Calculated properties

Formula & Symmetry & Functional & Formation energy from the elements [eV atom⁻¹] \\
\hline
TaSiAs & No. 129 & DFT (r2SCAN) & -0.55 \\
strontium lanthanum gallate & No. 19 & DFT (r2SCAN) & -2.99 \\
tetragonal LiCaUF8 & I-4 & r2SCAN+U & -3.76 \\
PbSn4Te5 & I4/mmm & r2SCAN+rVV10 & -0.32 \\
CaCrF$_{5}$ (calcium chromium fluoride) & No. 15 & r2SCAN+U & -3.56 \\
YInN$_{2}$ (yttrium indium nitride) & No. 51 & DFT (r2SCAN) & -0.92 \\
BaIn$_{2}$P$_{2}$ (barium indium phosphide) & No. 11 & DFT (r2SCAN) & -0.77 \\
Ba$_{2}$SnS$_{4}$ (barium tin sulfide) & No. 14 & DFT (r2SCAN) & -1.68 \\
KAgSn$_{3}$ intermetallic & No. 107 & DFT (r2SCAN) & -0.16 \\
Ag2CdSiSe2S2 & Pc & DFT (r2SCAN) & -0.52 \\
V$_{3}$Si$_{2}$O$_{8}$ & No. 14 & r2SCAN+U+rVV10 & -2.71 \\
Y$_{2}$HgO$_{4}$ (yttrium mercury oxide) & No. 12 & DFT (r2SCAN) & -2.90 \\
strontium tellurate & No. 14 & r2SCAN+rVV10 & -2.02 \\
sigma-nickel diphosphate & - & r2SCAN+U & -2.10 \\
calcium gallium sulfide & No. 14 & hybrid DFT (HSE06) & -1.24 \\
Y3CuAl3Si2 & P-62m & DFT (r2SCAN) & -0.68 \\